First-principles data

Lu4O5 in I212121; r²SCAN+rVV10; mass per unit volume 9.41 g/cm3; energy relative to competing phases 61 meV/atom; E$_{coh}$ per atom 7.19 eV atom⁻¹
TiGeMoO$_{6}$ in P$\bar{4}$2$_{1}$m; r²SCAN+U; mass per unit volume 5.52 g/cm3; energy relative to competing phases 30 meV/atom; DOS at E$_{F}$ 0.02 per eV per atom
GeVO(PO$_{4}$) in P$\bar{1}$; r²SCAN+U; mass per unit volume 3.90 g/cm3; energy relative to competing phases 45 meV/atom
BaH2 in P63/mmc; r²SCAN; mass per unit volume 4.52 g/cm3; energy relative to competing phases 20 meV/atom; E$_{coh}$ per atom 2.85 eV atom⁻¹; vs expt.: BaH2 (orthorhombic, Pnma): density = 4.156 g/cm³
Ra$_{2}$Ba$_{3}$AuSb$_{3}$ in P6$_{3}$/mcm; r²SCAN; mass per unit volume 6.41 g/cm3; energy relative to competing phases 2 meV/atom; E$_{coh}$ per atom 3.41 eV atom⁻¹
RuRhInSb$_{4}$ in P2$_{1}$/c; r²SCAN+rVV10; mass per unit volume 8.94 g/cm3; energy relative to competing phases 172 meV/atom; E$_{coh}$ per atom 3.96 eV atom⁻¹; DOS at E$_{F}$ 0.35 per eV per atom
CaBi2SiO6 in P21/c; r²SCAN; mass per unit volume 6.69 g/cm3; energy relative to competing phases 10 meV/atom; E$_{coh}$ per atom 5.11 eV atom⁻¹
Pd2CoSb in I4/mmm; r²SCAN; mass per unit volume 10.36 g/cm3; energy relative to competing phases 223 meV/atom; E$_{coh}$ per atom 3.98 eV atom⁻¹; DOS at E$_{F}$ 0.41 per eV per atom
HfTaW$_{2}$ in R3m; r²SCAN; mass per unit volume 16.47 g/cm3; energy relative to competing phases 8 meV/atom; E$_{coh}$ per atom 7.68 eV atom⁻¹; DOS at E$_{F}$ 0.34 per eV per atom
CrV$_{3}$O$_{8}$ in P$\bar{1}$; r²SCAN+U; mass per unit volume 4.04 g/cm3; energy relative to competing phases 4 meV/atom
In$_{2}$HfO$_{5}$ in P$\bar{1}$; r²SCAN; mass per unit volume 7.99 g/cm3; energy relative to competing phases 86 meV/atom; E$_{coh}$ per atom 5.67 eV atom⁻¹
MgMn$_{2}$Pd$_{3}$ in P4/mmm; r²SCAN; mass per unit volume 8.30 g/cm3; energy relative to competing phases 29 meV/atom; E$_{coh}$ per atom 3.99 eV atom⁻¹; DOS at E$_{F}$ 0.29 per eV per atom
Cu5GaO4 in P21/m; r²SCAN; mass per unit volume 6.71 g/cm3; energy relative to competing phases 67 meV/atom; E$_{coh}$ per atom 4.21 eV atom⁻¹; DOS at E$_{F}$ 0.05 per eV per atom
TcAu$_{2}$Tl$_{5}$ in P$\bar{1}$; r²SCAN; mass per unit volume 12.03 g/cm3; energy relative to competing phases 47 meV/atom; E$_{coh}$ per atom 2.94 eV atom⁻¹; DOS at E$_{F}$ 0.44 per eV per atom
Gd$_{2}$Zn$_{2}$O$_{5}$ in Pnma; r²SCAN; mass per unit volume 7.48 g/cm3; energy relative to competing phases 90 meV/atom; E$_{coh}$ per atom 5.50 eV atom⁻¹
DyZr$_{3}$N$_{2}$ in P2/m; r²SCAN; mass per unit volume 7.57 g/cm3; energy relative to competing phases 53 meV/atom; DOS at E$_{F}$ 0.40 per eV per atom